BiTlK₂F₆ (space group R3, no. 146) was studied in r2SCAN meta-GGA, where its energy offset between the first and second valence bands equals 1.45 eV.

Within r²SCAN+rVV10, C₉H₁₃NO₆ (space group P2₁, no. 4) is found to have an energy offset between the first and second valence bands of 0.00 eV.

Within r2SCAN meta-GGA, BeSr₂Si₂O₇ (space group P4̄2₁m, no. 113) is found to have an energy offset between the first and second valence bands of 0.00 eV.

C₁₄H₁₇N₅OS₂Zn (space group P1̄, no. 2) was studied in r²SCAN+rVV10, where its energy offset between the first and second valence bands equals 0.00 eV.

CsS₂AtO₈ (space group C2/m, no. 12) was studied in r2SCAN meta-GGA, where its energy offset between the first and second valence bands equals 0.44 eV.

Within r2SCAN meta-GGA, TaLi₃O₄ (space group C2/m, no. 12) is found to have an energy offset between the first and second valence bands of 0.01 eV.

Within r2SCAN meta-GGA, Ti₆Ba₂O₁₁N₂ (space group Cm, no. 8) is found to have an energy offset between the first and second valence bands of 0.30 eV.

SnPbMg₂Cs₄ (space group Amm2, no. 38) was studied in r2SCAN meta-GGA, where its energy offset between the first and second valence bands equals 0.11 eV.

BaCaSi (space group P4/nmm) was studied in r2SCAN meta-GGA, where its energy offset between the first and second valence bands equals 0.00 eV.

Within r2SCAN meta-GGA, Ag₂SbBS₄ (space group Pmn2₁, no. 31) is found to have an energy offset between the first and second valence bands of 0.02 eV.

C₂H₁₀Cl₂N₂Pt (space group P4/mnc, no. 128) was studied in r²SCAN+rVV10, where its energy offset between the first and second valence bands equals 0.00 eV.

Within r2SCAN meta-GGA, InBaF₅ (space group Immm, no. 71) is found to have an energy offset between the first and second valence bands of 0.09 eV.

Al₆Ge₅ (space group R3̄c, no. 167) was studied in r2SCAN meta-GGA, where its energy offset between the first and second valence bands equals 0.00 eV.

Within r2SCAN meta-GGA, NdLa₂K₃O₆ (space group C2/m, no. 12) is found to have an energy offset between the first and second valence bands of 0.02 eV.

Within r²SCAN+rVV10, TlI₃O₉ (space group R3̄, no. 148) is found to have an energy offset between the first and second valence bands of 0.00 eV.

AgKSeCl₆ (space group P312, no. 149) was studied in r²SCAN+rVV10, where its energy offset between the first and second valence bands equals 0.00 eV.

WNd₂O₆ (space group C2/c, no. 15) was studied in r2SCAN meta-GGA, where its energy offset between the first and second valence bands equals 0.24 eV.

In₃AuO₆ (space group P1̄, no. 2) was studied in r2SCAN meta-GGA, where its energy offset between the first and second valence bands equals 0.16 eV.

NiMgF₆ (space group R3̄m, no. 166) was studied in r²SCAN+U+rVV10, where its energy offset between the first and second valence bands equals 0.13 eV.

TlBH₄ (space group Imm2, no. 44) was studied in r2SCAN meta-GGA, where its energy offset between the first and second valence bands equals 1.40 eV.

Within r²SCAN+rVV10, Ba₂(H₂PO₃)₂(C₂O₄) (space group C2/c, no. 15) is found to have an energy offset between the first and second valence bands of 0.00 eV.

Within r2SCAN meta-GGA, UBaON₂ (space group P4/mmm, no. 123) is found to have an energy offset between the first and second valence bands of 1.37 eV.

TiCu₂S₃ (space group Cmc2₁, no. 36) was studied in r2SCAN meta-GGA, where its energy offset between the first and second valence bands equals 0.42 eV.

Within r²SCAN+rVV10, C18H16N2S2 (space group P21/c) is found to have an energy offset between the first and second valence bands of 0.00 eV.